Calculated properties

crystal  symmetry  case  functional  remark  result
RbHgBeF6  C2  -  r2SCAN shifted to the HSE06 gap  -  refractive index at 589 nm (along b) 1.31; refractive index at 589 nm (along a) 1.50; refractive index at 589 nm (along c) 1.78
Rb2Co2PtS4  Fmmm, #69  -  r²SCAN  -  nearest neighbours (Co–S) 2.24 Å; nearest neighbours (Pt–S) 2.34 Å; nearest neighbours (Rb–S) 3.40 Å
Sc3Mn2Ga6  Pnma, #62  -  r²SCAN  -  bulk modulus 86 GPa
Rb2LiDyBr6  Fm-3m, #225  -  r2SCAN+rVV10  -  nearest neighbours (Li–Br) 2.67 Å; nearest neighbours (Dy–Br) 2.76 Å; nearest neighbours (Rb–Br) 3.84 Å
Na3La2PrTe6  C2/m, #12  -  r2SCAN+rVV10 shifted to the HSE06 gap  -  refractive index at long wavelengths 2.60; electronic permittivity 6.76; refractive index at 589 nm 2.96; birefringence at long wavelengths 0.145; birefringence at 589 nm 0.235; onset of direct absorption at 1 per μm 2.71 eV
La8Cu2In  C2/m  -  r²SCAN  -  interband ε2 (0.5 eV) 96; interband ε2 (0.75 eV) 65; interband ε2 (1 eV) 52; interband ε2 (1.25 eV) 42; interband ε2 (1.5 eV) 33; interband ε2 (2 eV) 22
Sc3Rh2PdSn3  P-62m  -  r²SCAN  -  mean interband ε2 from 800 to 2500 nm 17
K3LiNp2O6  C2/m, #12  -  r²SCAN  -  distance to the next valence band of its spin 0.00 eV
Fr2WOCl5  I4mm, #107  -  r2SCAN+U+rVV10  -  sizes of spin moments (with spin-orbit coupling, W) 0.32 μB
CsPbErCl6  P312, #149  -  HSE  4f levels left out  calculated least direct gap 5.69 eV
Cu2O3  R-3c, #167  -  r²SCAN  -  electron mass (in the ab plane) 2.2 m_e; electron mass (along c) 1.3 m_e
LiVSeS  P63mc, #186  -  r²SCAN  -  field gradient Vzz (Li) -0.029 ×10²¹ V/m²; field gradient's asymmetry (Li) 0.12; quadrupole coupling size (Li) 0.028 MHz; highest NQR line (Li) 0.014 MHz; field gradient Vzz (V) 3.49 ×10²¹ V/m²; field gradient's asymmetry (V) 0.55
stannite Cu2ZnSiS4  -  -  r²SCAN  -  mean electron mass 0.26 electron masses
Rb2Zn2OS2  C2/m, #12  -  r²SCAN  -  electron mass (along b) 0.26 m_e; electron mass (at 5° from a) 0.30 m_e; electron mass (at 5° from the normal to the ab plane) 0.33 m_e
YPd3Al9  R32, #155  -  r²SCAN  -  nearest neighbours (Pd–Al) 2.41 Å; nearest neighbours (Y–Al) 3.09 Å
Bi2CmO4At  P4/mmm, #123  -  r²SCAN  -  volume 19.6 Å³ per atom
CoGa2  I4/mmm, #139  -  r²SCAN  -  mean Bader basin volume (Co) 13.7 Å³; mean Bader basin volume (Ga) 15.3 Å³
ScFeCoB2  I-4m2, #119  -  r²SCAN  -  unscreened plasma energy of free electrons 4.14 eV; least unscreened plasma energy over polarisations 3.91 eV; lowest plasmon 19.67 eV; plasmonic quality −ε1/ε2 at 633 nm 0.17; sunlight absorbed by an opaque piece 41 %; daylight through a 10 nm film 22 %
ZrRh4Al5  P4/mmm, #123  -  r²SCAN  metallic, and in good metals electrons carry most of the heat  bulk over shear modulus 1.79; longitudinal sound speed 6.51 km/s; transverse sound speed 3.68 km/s; mean sound speed 4.09 km/s; Debye temperature 502 K; minimum lattice thermal conductivity 1.3 W/(m K)
B2 MnNi  Pm-3m, #221  -  r²SCAN  -  magnetisation 2.25 T; spin polarisation at Fermi level -40 %
CsPbPuCl6  C2, #5  -  r2SCAN+U  -  nearest neighbours (Pu–Cl) 2.73 Å; nearest neighbours (Pb–Cl) 2.89 Å; nearest neighbours (Cs–Cl) 3.51 Å
SrGe2P2  P42mc, #105  -  HSE  -  calculated least direct gap 1.23 eV; calculated band gap with spin-orbit coupling 1.12 eV
Hf3NbZn12  P4/mmm, #123  -  r²SCAN  -  permittivity at 633 nm (ε1) -2.2; permittivity at 633 nm (ε2) 12
Cu2FeGeS4  Pmn21, #31  -  r²SCAN  -  net moment 0.00 μB per atom
LiBa4Sb3O12  Im-3m, #229  recoil-free γ-ray resonance absorption by antimony-121  r²SCAN  -  isomer shift against InSb (Sb) 7.10 mm/s; quadrupole coupling (Sb) 13.31 mm/s; field gradient Vzz (Sb) -30.4 ×10²¹ V/m²; field gradient's asymmetry (Sb) 0.00
La12GeSi6  Im-3, #204  -  r²SCAN  -  field gradient Vzz (La) 10.8 ×10²¹ V/m²; field gradient's asymmetry (La) 0.28; quadrupole coupling size (La) 53.8 MHz; highest NQR line (La) 11.4 MHz; field gradient Vzz (Ge) 0.00 ×10²¹ V/m²; field gradient Vzz (Si) -1.71 ×10²¹ V/m²
AgZn6In  Pmm2, #25  -  r²SCAN  -  width of hyperbolic range 0.00 eV; mean interband ε2 from 800 to 2500 nm 56
Ba2Nd2Cu2Ti2O11  P4/mmm, #123  -  r²SCAN  -  distance to the next valence band of its spin 0.00 eV
CaNpZrO6  P-31c, #163  -  r2SCAN shifted to the HSE06 gap  -  onset of direct absorption at 1 per μm 3.96 eV; calculated onset above band gap 0.10 eV; onset of direct absorption at 10 per μm 4.99 eV; direct absorption at 589 nm 0.00 per μm; efficiency of an ideal solar cell 0.5 μm thick by direct absorption 0.0 %
Ca2MgCu2  Immm, #71  -  r²SCAN  -  absorption of a small sphere in water (400 to 700 nm) 38 μm²/μm³; absorption of a small sphere in water (700 to 1350 nm) 3.9 μm²/μm³
RbK2LiCl4  Cmcm  -  r2SCAN+rVV10  -  volume 29.1 Å³ per atom
NiPd2Sn4  R-3m, #166  -  r²SCAN  -  states at the Fermi level 0.34 per eV per atom